Crystal  Symmetry  Method  Calculated energy band gap [eV]
SrLa3Al8  P3m1  TM  0.0
HfPtO4  I4_1md  HSE06  2.8
LuNa2GaS4  I-4  PBEsol  3.0
Ba2CaPbS4  P2/m  RS-DDH  3.1